* ThPd2Si2 (I4/mmm): DFT-r2SCAN worst-axis resistivity scaling figure of merit ρ_0 × λ 15.8 ×10⁻¹⁶ Ω m²
* Y5Ga2Al (I4/mcm, no. 140): DFT-r2SCAN worst-axis resistivity scaling figure of merit ρ_0 × λ 53.1 ×10⁻¹⁶ Ω m², degree of transport spin polarisation -15 %
* Hf2TiPtN (P4/mmm, no. 123): DFT-r2SCAN worst-axis resistivity scaling figure of merit ρ_0 × λ 25.5 ×10⁻¹⁶ Ω m²
* Pd5Si (Cm, no. 8): DFT-r2SCAN worst-axis resistivity scaling figure of merit ρ_0 × λ 13.0 ×10⁻¹⁶ Ω m²
* AgNi2S3 (P-3m1, no. 164): DFT-r2SCAN worst-axis resistivity scaling figure of merit ρ_0 × λ 744 ×10⁻¹⁶ Ω m²
* Ac3InGa5O14 (P321, no. 150): DFT-r2SCAN worst-axis resistivity scaling figure of merit ρ_0 × λ 131 ×10⁻¹⁶ Ω m², degree of transport spin polarisation -100 %
* Sc2NiAs2 (P63mc, no. 186): DFT-r2SCAN worst-axis resistivity scaling figure of merit ρ_0 × λ 234 ×10⁻¹⁶ Ω m²
* MoNiSi (Pnma, no. 62): DFT-r2SCAN worst-axis resistivity scaling figure of merit ρ_0 × λ 37.7 ×10⁻¹⁶ Ω m²
* Sc6Ge2BiTe3 (C2/m, no. 12): DFT-r2SCAN worst-axis resistivity scaling figure of merit ρ_0 × λ 44.8 ×10⁻¹⁶ Ω m²
* La2Rh9B6 (P6/mmm, no. 191): DFT-r2SCAN worst-axis resistivity scaling figure of merit ρ_0 × λ 28.9 ×10⁻¹⁶ Ω m²
* Mg2MnGa3 (Cmcm, no. 63): DFT-r2SCAN worst-axis resistivity scaling figure of merit ρ_0 × λ 34.9 ×10⁻¹⁶ Ω m²
* BaPdInSi2 (I4mm, no. 107): DFT-r2SCAN worst-axis resistivity scaling figure of merit ρ_0 × λ 21.6 ×10⁻¹⁶ Ω m²
* In3AsS2 (Immm, no. 71): DFT-r2SCAN worst-axis resistivity scaling figure of merit ρ_0 × λ 25.5 ×10⁻¹⁶ Ω m²
* BaRh12Si6 (R-3m, no. 166): DFT-r2SCAN worst-axis resistivity scaling figure of merit ρ_0 × λ 18.9 ×10⁻¹⁶ Ω m²
* Sc2Pd5Au5 (C2/m): DFT-r2SCAN worst-axis resistivity scaling figure of merit ρ_0 × λ 25.9 ×10⁻¹⁶ Ω m²
* BaSr2 (R-3m, no. 166): DFT-r2SCAN worst-axis resistivity scaling figure of merit ρ_0 × λ 65.2 ×10⁻¹⁶ Ω m²
* Zr3AuO (Cmcm, no. 63): DFT-r2SCAN worst-axis resistivity scaling figure of merit ρ_0 × λ 26.4 ×10⁻¹⁶ Ω m²
* Ti6CrRu5 (Immm, no. 71): DFT-r2SCAN worst-axis resistivity scaling figure of merit ρ_0 × λ 15.7 ×10⁻¹⁶ Ω m², degree of transport spin polarisation 17 %
* RuRh2Pt (R-3m, no. 166): DFT-r2SCAN worst-axis resistivity scaling figure of merit ρ_0 × λ 9.26 ×10⁻¹⁶ Ω m²
* BaSrAuIn (Amm2, no. 38): DFT-r2SCAN worst-axis resistivity scaling figure of merit ρ_0 × λ 50.3 ×10⁻¹⁶ Ω m²
* Ag3AuIn2 (Cmmm): DFT-r2SCAN worst-axis resistivity scaling figure of merit ρ_0 × λ 10.4 ×10⁻¹⁶ Ω m²
* Ca2Ir2Zn3Ga (Cm): DFT-r2SCAN worst-axis resistivity scaling figure of merit ρ_0 × λ 41.7 ×10⁻¹⁶ Ω m²
* Ce2AsTe3 (P-4m2, no. 115): r2SCAN+rVV10 worst-axis resistivity scaling figure of merit ρ_0 × λ 815 ×10⁻¹⁶ Ω m²
* VNi12Sn3 (P4/mmm): DFT-r2SCAN worst-axis resistivity scaling figure of merit ρ_0 × λ 72.7 ×10⁻¹⁶ Ω m²
* Sr2MgAu2Zn (Ibam, no. 72): DFT-r2SCAN worst-axis resistivity scaling figure of merit ρ_0 × λ 31.7 ×10⁻¹⁶ Ω m²
* CaFeNiAs2 (I-4m2, no. 119): DFT-r2SCAN worst-axis resistivity scaling figure of merit ρ_0 × λ 79.0 ×10⁻¹⁶ Ω m²
* Pt5AgSi (P4/mmm, no. 123): DFT-r2SCAN worst-axis resistivity scaling figure of merit ρ_0 × λ 8.68 ×10⁻¹⁶ Ω m²
* YbRu3B2 (P6/mmm): DFT-r2SCAN worst-axis resistivity scaling figure of merit ρ_0 × λ 11.1 ×10⁻¹⁶ Ω m², degree of transport spin polarisation 22 %
* CrCo2Rh (I-4m2, no. 119): DFT-r2SCAN worst-axis resistivity scaling figure of merit ρ_0 × λ 9.89 ×10⁻¹⁶ Ω m², degree of transport spin polarisation -16 %
* SrRhBi2 (Immm, no. 71): r2SCAN+rVV10 worst-axis resistivity scaling figure of merit ρ_0 × λ 30.9 ×10⁻¹⁶ Ω m²
* BaZrPt (P4/nmm, no. 129): DFT-r2SCAN worst-axis resistivity scaling figure of merit ρ_0 × λ 24.2 ×10⁻¹⁶ Ω m²
* SrPtAgGa2 (P4/nmm, no. 129): DFT-r2SCAN worst-axis resistivity scaling figure of merit ρ_0 × λ 24.2 ×10⁻¹⁶ Ω m²